Formula	Case	Method	Remark	Result
amorphous HfO₂ with a surface F density of 6.7 nm⁻²	reaction [C4H9S]* + MoO2Cl2 → Cl* + [C4H9S]MoO2Cl at a full inhibitor layer of butanethiol (bound by BuSH + F* → C4H9S* + HF; 4.2 per nm²), less one molecule per cell,, A = 1.19 nm² per cell	rev-vdW-DF2//r2SCAN+rVV10	not checked against measurements; from a constrained structure, not a true saddle; one patch of a glass that a learned potential made; the slab has a lower form; the true top may be higher	transition-state energy referenced to the reactants at infinite separation -0.22 eV; barrier height measured from the adsorbed state 0.60 eV
bare W(110)	reaction [C2H3O2]* + Hf(MeCp)2Me2 → Me* + [C2H3O2]Hf(MeCp)2Me* (Hf(MeCp)2Me2 = dimethylbis(methylcyclopentadienyl)hafnium) at a full inhibitor layer of acetic acid (bound by AcOH → C2H3O2* + ½ H2; 7.4 per nm²), less one molecule per cell,, 1.48 nm² cell, gas at 10 Pa	transition-state theory on rev-vdW-DF2//r2SCAN+rVV10	not checked against measurements; from a constrained structure, not a true saddle; its electronic state is in doubt; with estimated vibrations	log10(k/s⁻¹) from the adsorbed state at 250 °C -29.4
amorphous SiO2 with 4.1 OH per nm²	reaction O-H* + Mn(iPr-amd)2 → O-Mn(iPr-amd)* + HiPr-amd (Mn(iPr-amd)2 = bis(N,N'-diisopropylacetamidinato)manganese), 1.45 nm² cell	rev-vdW-DF2//r2SCAN+rVV10	not checked against measurements; one patch of a glass that a learned potential made; the slab has a lower form	reaction energy from the separated reactants to the adsorbed products -2.09 eV; energy of the separated products relative to the separated reactants -0.42 eV; E(separated products) − E(separated reactants), with the surface annealed -0.63 eV; desorption energy E_des of the gas-phase product 1.67 eV
bare Ru(0001)	reaction Ru(tmm)(CO)3 → Ru(tmm)(CO)2* + CO* (Ru(tmm)(CO)3 = tricarbonyl(trimethylenemethane)ruthenium) at a full inhibitor layer of pinacolborane (bound by HBpin → BC6H12O2* + ½ H2; 2.5 per nm²), less one molecule per cell,, 1.57 nm² cell, gas at 10 Pa	transition-state theory on optB88-vdW//r2SCAN+rVV10	not checked against measurements; from a constrained structure, not a true saddle; with estimated vibrations	log10 of the back-reaction rate constant in s⁻¹ at 250 °C 11.2; log10(r_fwd / s⁻¹) per site at 250 °C, reverse reaction neglected 4.2
clean copper (111) surface	reaction Ru(EtCp)2 → Ru(EtCp)* + EtCp* (Ru(EtCp)2 = bis(ethylcyclopentadienyl)ruthenium) at a full inhibitor layer of 1,3-diisopropylimidazol-2-ylidene (bound by IiPr → IiPr*; 1.3 per nm²), 1.48 nm² supercell, gas pressure 10 Pa	transition-state theory on r2SCAN+rVV10	not checked against measurements; with estimated vibrations	log10 of the frequency factor for reaction of the adsorbed molecule in s⁻¹ at 250 °C 13.9; log10(k/s⁻¹) from the adsorbed state at 250 °C -12.0
TiN(111), with a full layer of O in the places of the next N, and H on one O in three	reaction Ru(dmbd)(CO)3 → Ru(dmbd)(CO)2* + CO (Ru(dmbd)(CO)3 = tricarbonyl(2,3-dimethylbutadiene)ruthenium), 0.93 nm² cell	rev-vdW-DF2//r2SCAN+rVV10	not checked against measurements	energy of the separated products relative to the separated reactants 1.89 eV